formula	space group	case	functional	remark	result
Mg/Hf co-doped zinc-blende Al0.67Sc0.33N (8.33% Mg and 8.33% Hf, as fractions of cation sites)	-	fully relaxed, single Al24Sc16Hf4Mg4N48 SQS	r²SCAN+rVV10	-	average Bader charge of Al 2.48 e; average Bader charge of Sc 1.86 e; average Bader charge of Mg 1.69 e; average Bader charge of Hf 2.27 e; average Bader charge of N -2.19 e
amorphous Ga-Zn oxide (Ga:Zn = 2:1)	-	Ga atom (bonded to 5 O; to 4 O without the defect; 3.04 Å from the defect) at interstitial H (charge -1; as a hydroxyl; nearest metals Ga at 2.5 Å, Ga at 2.5 Å, Zn at 2.9 Å, Ga at 3.0 Å and Ga at 3.2 Å)	LAK on r²SCAN geometries	such values missed their lab check; a learned potential made the glass; metals trap two of the electrons, and in HSE06 such forms are almost never as stable as charge +1; includes a lasting rearrangement of the glass; the sign means little, as η is near 1	⁷¹Ga C_Q -24.4 MHz
oxygen vacancy in a stack of a-HfO2 between two TaN(001) electrodes	-	N = 8.0×10¹³ cm⁻², a-HfO2 site coordinated to 3 Hf, 3.7 Å from the electrode's outermost plane at interface 2	LAK	one site in one model; not checked against measurements	defect formation energy at the electrode Fermi level, referenced to O2 molecules 6.22 eV; scavenging energy for moving this site's O to an interstitial site inside the electrode (negative = favourable) 5.11 eV; reaction energy for O scavenging from this site by an existing N vacancy in the electrode (negative = exothermic) 4.83 eV; ΔE for O transfer from this site to the nearest interface (negative = exothermic) 2.51 eV
gaseous MnMe	-	name: methylmanganese	ωB97M-V//ωB97X-D3(BJ)	-	Mn 4s AO contribution to the excess-electron MO (optimized anion) 67 %; Mn 3d AO contribution to the excess-electron MO (optimized anion) 12 %; C 2p AO contribution to the excess-electron MO (optimized anion) 5 %; contribution from outside the free atoms' occupied shells to the extra electron's orbital in the optimised anion 12 %; r.m.s. radius of the attached electron's orbital in the geometry-optimised anion 2.5 Å
formation of [Al(OH)4]⁻ and NH3 from [Al(OH)3(NH2)]⁻ and H2O in aqueous solution	-	non-ionized species at 1 mol·L⁻¹ in pure water, solvent not modeled explicitly	r²SCAN-D4/SMD//B3LYP-D4	checked against only a few measurements	reaction free energy at 25 °C -76.9 kJ mol⁻¹
gaseous LaCl2(NMe2)	-	name: dichloro(dimethylamido)lanthanum	B2GP-PLYP-D3(BJ)//ωB97X-D3(BJ)	not checked against measurements	vertical ionisation energy (VIE) 8.43 eV; IE_ad 7.63 eV; vertical first electron affinity 0.87 eV; EA_ad 0.97 eV; VDE (anion) 1.07 eV
transition state of the gas-phase ligand exchange SiH2Cl2 + SiH2Cl2 → SiHCl3 + SiH3Cl	-	on the singlet potential energy surface	ωB97X-D3(BJ)	-	interatomic distance R(Si-H) of the cleaving bond 1.58 Å; Si–H Mayer BO (bond being broken) 0.51; interatomic distance R(Si-Cl) of the cleaving bond 2.36 Å; Si–Cl Mayer BO (bond being broken) 0.61; forming Si–Cl bond length 2.45 Å; Mayer bond order of the incipient Si···Cl bond 0.53
PtAl	P213	free-standing 1.71 nm thick (100) film, 14 atomic layers, both faces Al/Pt-terminated and cut 0.92 Å above the next Al/Pt layer	RPBE on rescaled r²SCAN geometries	not checked against measurements	E − E_bulk per atom at 0 K 0.134 eV per atom; energy relative to bulk, normalised to the nominal surface area (T = 0 K) 1.23 J/m²
pair of neutral Kr and Hf atoms in vacuum	-	head-on impact, CM-frame energies, lowest electronic state obtained	scalar-relativistic ωB97M-V	not checked against measurements; lacks spin-orbit coupling, which matters here	minimum approach distance at an energy of 1 eV 2.475 Å; minimum approach distance at an energy of 3 eV 2.154 Å; minimum approach distance at an energy of 10 eV 1.812 Å; minimum approach distance at an energy of 30 eV 1.507 Å; minimum approach distance at an energy of 100 eV 1.191 Å
Al6Re	Cmcm	interstitial N (N_i)	RPBE + defect scattering theory	not checked against measurements; only the initial slope, as a whole at.% may add far less	orientationally averaged specific residual resistivity (dilute limit) 46.1 μΩ cm per at.%
an extra La atom in amorphous SiOCN with 11% H	-	charge +1, mean over cells	PBEsol on r²SCAN geometries	not checked against measurements; the glass is a bond-switching model; a lower path may be missing	migration barrier over 10 Å from the lowest-energy site 3.65 eV
SiH2I(a) → SiHI(a) + H(a) on the Si-terminated (112) face of the tetragonal polymorph of MoSi2	-	-	harmonic transition-state theory on RPBE//rev-vdW-DF2	-	200 °C forward rate constant, log10(k/s⁻¹) 4.3; 300 °C forward rate constant, log10(k/s⁻¹) 5.8; 400 °C forward rate constant, log10(k/s⁻¹) 6.8; log10(k_rev/s⁻¹) at 300 °C, per site at unit coverages 3.8